tetragonal YTiPt [P4/nmm] by rMS-RPBEl => average volume per atom 21.7 A^3/atom
trigonal W2TiSi2C5 [P3m1] by optB88-vdW => D(E) averaged from about 0.2 eV below to about 0.2 eV above E_F 0.507 states/eV per atom
NiRhPt4Al6 [I4/mmm] by r2SCAN => calculated band gap 0.00 eV
tetragonal NaMg2AlS4 [I-42m], +2.4% biaxial strain in the (100) plane, other dimensions held by r2SCAN+D3(BJ) => lowest zone-center optical phonon frequency (negative if imaginary) 119.1 1/cm, direction-averaged optical dielectric constant 3.726, direction-averaged n(0) 1.930
TiAuGa [F-43m] by HSE06 => calculated lowest direct band-gap energy E_dir 1.381 eV
orthorhombic WTaNbAl9 [Fmm2] by GAM => average volume per atom 15.2 A^3/atom
Cd3SSeTe [P3m1] by B1WC => calculated lowest direct band-gap energy E_dir 0.861 eV
MgCdZn2Se4 [P-42m] by evGW0@r2SCAN => calculated band gap 2.79 eV
tetragonal ErMn2Si2 [I4/mmm] by MACE-MPA-0 (machine-learned potential) => formation energy per atom -0.67 eV atom⁻¹
cubic Sc2TiAl [Fm-3m] by PET-OMat-S (machine-learned potential) => average volume per atom 20.3 A^3/atom
orthorhombic GaAlB2N4 [Amm2], -0.8% biaxial strain in the (001) plane by r2SCAN (remark: without LO-TO splitting) => highest-frequency Γ mode without LO–TO splitting 962 1/cm
MgZr2Au3 [P4/mmm] by r2SCAN => average volume per atom 18.9 A^3/atom